First-principles data

wurtzite Al0.67Sc0.33N with Si on 8.33% of the cation sites and C on 8.33% of the anion sites, stress-free, one quasi-random Al28Sc16Si4C4N44 cell, single domain
functional: GGA-PBEsol
remark: the same calculation in r2SCAN+rVV10 missed its lab check
piezoelectric constant d33: 30.2 pm/V
piezoelectric constant d31: -10.5 pm/V
piezoelectric constant d15: -2.2 pm/V
piezoelectric constant d33,f of a clamped film (along c): 15.78 pm/V

a free-standing (011) film of 12 cation layers cut from polar orthorhombic (Pca21) HfO2, polar axis c, bare
functional: r2SCAN+rVV10
remark: not checked against measurements; it may have no barrier to the lower form; only metastable
mean bond length of O bound to 2 cations (at the polarization's positive face): 2.01 Å
mean Bader charge of O bound to 2 cations (at the polarization's positive face): -1.30 e
mean bond length of O bound to 3 cations (at the polarization's positive face): 2.12 Å
mean Bader charge of O bound to 3 cations (at the polarization's positive face): -1.31 e

wurtzite AlN (P63mc), Cl on N's site, charge +2, no free-carrier scattering, 1e20 defects/cm³, averaged over directions
functional: HSE06 (partly with r2SCAN force constants) + T-matrix and Boltzmann transport
remark: the same calculation in r2SCAN missed its lab check on dopants that give free carriers; the defect's scattering is probably a little low
lattice thermal conductivity at 200 K: 273 W/(m K)
lattice thermal conductivity at 400 K: 125 W/(m K)
lattice thermal conductivity at 600 K: 85.9 W/(m K)

gaseous MoHCl, name: chlorohydridomolybdenum
functional: ωB97M-V without VV10//ωB97X-D3(BJ)
dipole moment: 3.79 D

N at the [11̄00](112̄4) STGB in hcp Ru (tilt axis [11̄00], boundary plane (112̄4)), 1 solute atom per 0.65 nm²
functional: r²SCAN
remark: not checked against measurements; the host has moments that may be an artifact
free-surface segregation energy from an interstitial site in bulk Ru (negative if bound) (solute at its most stable site on either fracture surface): -2.74 eV

gas-phase dissociation Me2CO → CH3CO + CH3, parent molecule: acetone
functional: B2GP-PLYP-D3(BJ)//ωB97X-D3(BJ)
remark: not checked against measurements
bond dissociation energy at 0 K: 3.47 eV

gaseous IrBr, name: iridium monobromide
functional: ωB97M-V//ωB97X-D3(BJ)
remark: not checked against measurements; includes a large, rough spin-orbit shift; a ground state's spin is unsure
adiabatic electron affinity: 1.83 eV
anion vertical detachment energy: 1.97 eV

removal of one iodine atom from an isolated BaI₂ molecule to leave BaI
functional: ωB97M-V//ωB97X-D3(BJ)
remark: not checked against measurements
bond dissociation energy at 0 K: 3.83 eV

wurtzite Al0.67Sc0.33N with B on 16.7% of the cation sites, (0001) film at +2% biaxial strain, one quasi-random Al24Sc16B8N48 cell
functional: r2SCAN+rVV10
effective coordination number of N: 2.7
mean bond length of N: 1.770 Å

the gas-phase reaction Mg(CF3)Cl → MgCl + CF3
functional: a collision-limit estimate on ωB97M(2)//PBE0-D3(BJ)
remark: not checked against measurements
log10 of an upper bound on the high-pressure rate constant in s⁻¹ (200 °C): -11.1
log10 of an upper bound on the high-pressure rate constant in s⁻¹ (300 °C): -6.0
log10 of an upper bound on the high-pressure rate constant in s⁻¹ (400 °C): -2.5

otherwise H-covered Ge(110), band of the Ge-P stretch of PH2 bonded to Ge (mixed with the motion of the slab's own bonds; one mode per cell) at the reacting site after the step PH3(g) → PH2* + H* (at two bonded surface atoms (bare Ge and bare Ge)), 1.4 nm² cell
functional: GGA-PBEsol
remark: not checked against measurements; the product may have lower forms
infrared intensity (per cell, field normal to the surface): 0.9 km/mol

amorphous mixed oxide of indium, gallium and zinc in the atomic proportions 1:2:1, H atom (neighbours Ga at 1.61 Å (which has 3 O), In at 2.02 Å (5 O); nearest O at 2.67 and 2.73 Å) at an O vacancy holding one H (charge +1; as H on metal; the missing O was bonded to 1 In, 2 Ga and 1 Zn; nearest metals Ga at 1.8 Å, In at 2.0 Å, Ga at 2.5 Å, Zn at 2.6 Å and Ga at 3.7 Å)
functional: LAK on r2SCAN geometries
remark: such values missed their lab check, which had only other elements; a learned potential made the glass
quadrupole coupling C_Q of ²H: 0.081 MHz
field-gradient asymmetry η: 0.12